Calculated properties

crystal & symmetry & functional & result \\
\hline
rhombohedral SnNi$_8$La$_3$ & R3m, no. 160 & r²SCAN & electrons per atom (filled shells, Sn 5s) 1.4; band centre from the Fermi level (filled shells, Sn 5s) -7.86 eV; electrons per atom (filled shells, Sn 5p) 2.8; band centre from the Fermi level (filled shells, Sn 5p) -3.58 eV \\
orthorhombic In$_8$Pd$_2$Ni$_3$ & Cmmm, no. 65 & r²SCAN & electrons per atom (filled shells, Ni 3d) 9.0; band centre from the Fermi level (filled shells, Ni 3d) -1.78 eV; electrons per atom (filled shells, Pd 4d) 9.3; band centre from the Fermi level (filled shells, Pd 4d) -3.60 eV; electrons per atom (filled shells, In 5s) 1.1; band centre from the Fermi level (filled shells, In 5s) -6.10 eV \\
rhombohedral SrPdS$_2$O$_8$ & R$\bar{3}$, no. 148 & r²SCAN & electrons per atom (filled shells, Pd 4d) 8.4; band centre from the valence band top (filled shells, Pd 4d) -1.80 eV; electrons per atom (filled shells, S 3p) 1.2; band centre from the valence band top (filled shells, S 3p) -6.98 eV; electrons per atom (filled shells, O 2p) 4.9; band centre from the valence band top (filled shells, O 2p) -3.77 eV \\
monoclinic BiIn$_4$Mg$_3$ & C2/m, no. 12 & r²SCAN & electrons per atom (filled shells, In 5s) 1.4; band centre from the Fermi level (filled shells, In 5s) -4.97 eV; electrons per atom (filled shells, In 5p) 2.3; band centre from the Fermi level (filled shells, In 5p) -3.27 eV; electrons per atom (filled shells, Bi 6s) 1.9; band centre from the Fermi level (filled shells, Bi 6s) -11.10 eV \\